First-principles data

r2SCAN+rVV10//rev-vdW-DF2 run on SiHCl₃ on Si-terminated NbSi₂(101̄2) with 3.9 preadsorbed N(CH₃)₂ per nm², 1.53 nm² cell (remark: the same calculation in rev-vdW-DF2 missed its lab check on clean surfaces) finished: adsorption energy (negative if bound) = -0.42 eV
RPBE//rev-vdW-DF2 run on N₂/Ir(111) precovered with hfac at a density of 1.9 nm⁻², 1.61 nm² cell, hfac: hexafluoroacetylacetonate (remark: the same calculation in rev-vdW-DF2 missed its lab check on clean surfaces) finished: adsorption energy (negative if bound) = 0.20 eV
optB88-vdW//rev-vdW-DF2 run on SiH3CH3 adsorbed on Si-terminated tetragonal MoSi2(112) precovered with 16.9 Si per nm², 1.24 nm² cell (remark: the same calculation in rev-vdW-DF2 missed its lab check on clean surfaces; the surface itself rearranges; the layer rearranges into a lower form than its reference; the layer has a lower arrangement that the search missed) finished: adsorption energy (negative if bound) = -0.44 eV, change in adsorption energy from the clean surface (positive if weaker) = -0.06 eV
RPBE-D3//r2SCAN+rVV10 run on SiMe3Cl adsorbed on α-quartz SiO2(0001) with 9.7 F per nm², coverage 0.70 per nm², intact (remark: not checked against measurements) finished: adsorption energy (negative if bound) = -0.28 eV
rev-vdW-DF2 run on SiCl4 adsorbed on Co/Si-terminated CoSi(100) precovered with 3.4 CO per nm², 1.17 nm² cell (remark: this method missed its lab check on clean surfaces) finished: adsorption energy (negative if bound) = -0.82 eV, change in adsorption energy from the clean surface (positive if weaker) = -0.19 eV
rev-vdW-DF2 run on CH₃NCH₂ on Si-precovered (14.8 nm⁻²), Si-terminated Mo₃Si(110), 1.35 nm² cell (remark: this method missed its lab check on clean surfaces; the surface itself rearranges; the layer has a lower arrangement that the search missed) finished: adsorption energy (negative if bound) = -1.90 eV, change in adsorption energy from the clean surface (positive if weaker) = -0.22 eV
RPBE-D3//r2SCAN+rVV10 run on B₂H₆ adsorbed at the bare (110) facet of In₀.₅Ga₀.₅As, coverage 0.69 per nm², intact (remark: the same calculation in r2SCAN+rVV10 missed its lab check; the alloy is an ordered stand-in) finished: adsorption energy (negative if bound) = -0.24 eV
ωB97M-V//r2SCAN+rVV10 run on CF₄/Si(111):Cl, with each top-layer Si bonded to a single Cl, coverage 0.87 per nm², intact (remark: not checked against measurements) finished: adsorption energy (negative if bound) = -0.15 eV
rev-vdW-DF2 run on SiH₄ adsorbed on the Si-terminated (112) surface of tetragonal WSi₂ precovered with Si at 14.5 nm⁻², 1.24 nm² cell (remark: this method missed its lab check on clean surfaces; the surface itself rearranges; the layer rearranges into a lower form than its reference; an adsorbed state may be short-lived; the search may have missed a lower arrangement of the layer) finished: adsorption energy (negative if bound) = -0.45 eV, change in adsorption energy from the clean surface (positive if weaker) = -0.22 eV
RPBE-D3//r2SCAN+rVV10 run on CoCp2 adsorbed on bare AlN(10-10), coverage 1.08 per nm², intact (remark: not checked against measurements; partly dissociated, with a bond stretched by over 18%; at best metastable, as a reacted form is lower in r2SCAN+rVV10) finished: adsorption energy (negative if bound) = -1.85 eV
r2SCAN+rVV10 run on atomic N adsorbed on bare monoclinic WO₃(001), coverage 0.92 per nm² (remark: not checked against measurements; at best metastable, as a reacted form is lower in r2SCAN+rVV10) finished: adsorption energy (negative if bound) = -1.79 eV, adsorption energy (against half a free N2 molecule) = 3.00 eV
rev-vdW-DF2 run on Rh(acac)(cod) adsorbed on Rh(111) precovered with 23.5 B per nm², 1.57 nm² cell, acac: acetylacetonate, cod: 1,5-cyclooctadiene (remark: this method missed its lab check on clean surfaces; the surface itself rearranges; an adsorbed state may be short-lived; the layer has a lower arrangement that the search missed; the search may have missed a lower arrangement of the layer) finished: adsorption energy (negative if bound) = -2.63 eV
RPBE//rev-vdW-DF2 run on NiCl₂ adsorbed on the Ni/Si-terminated (111) surface of NiSi precovered with Ni at 7.8 nm⁻², 1.16 nm² cell (remark: the same calculation in rev-vdW-DF2 missed its lab check on clean surfaces; it may split as it lands) finished: adsorption energy (negative if bound) = -3.27 eV
RPBE-D3//r2SCAN+rVV10 run on Hf(NEtMe)4 adsorbed on Ge(100)-(2×1), with one Cl on each dimer atom, coverage 0.39 per nm², intact (remark: not checked against measurements; the gap nearly closes, so it's sensitive to the cell and method; at best metastable, as a reacted form is lower in r2SCAN+rVV10) finished: adsorption energy (negative if bound) = -0.68 eV
rev-vdW-DF2 run on Zn(C₂H₅)₂/Ru(0001) precovered with hfac at a density of 1.3 nm⁻², 1.59 nm² cell, hfac: hexafluoroacetylacetonate (remark: this method missed its lab check on clean surfaces; an adsorbed state may be short-lived; it may split as it lands) finished: adsorption energy (negative if bound) = -0.50 eV
r2SCAN+rVV10 run on CoCp(CO)2 adsorbed on hydroxylated bixbyite In2O3(111), with 3.4 bridging OH per nm², coverage 0.56 per nm², intact (remark: not checked against measurements; a bond of the surface opens) finished: adsorption energy (negative if bound) = -1.09 eV